| crystal | symmetry | system | functional | remark | result |
|---|---|---|---|---|---|
| wurtzite zinc monoxide | - | ruthenium dopant on a zinc site, charge state +1, total spin 5/2, approximate point group C3v | r2SCAN on HSE06 geometries | - | total net spin on oxygen atoms 1.21 electrons; total net spin on ruthenium atoms 3.67 electrons; total net spin on zinc atoms 0.12 electrons |
| alpha-quartz silicon(IV) oxide | - | vanadium dopant on a silicon site, charge state -1, total spin 1, approximate point group C2 | HSE06 | - | total net spin on oxygen atoms 0.17 electrons; total net spin on silicon atoms 0.02 electrons; total net spin on vanadium atoms 1.82 electrons |
| rutile TiO2 | P42/mnm | vacancy of O next to a vacancy of Ti, charge -1, spin 1/2, about C1 symmetry | HSE06 | this charge is never the stable one | total net spin on oxygen atoms 1.06 electrons; total net spin on titanium atoms -0.07 electrons |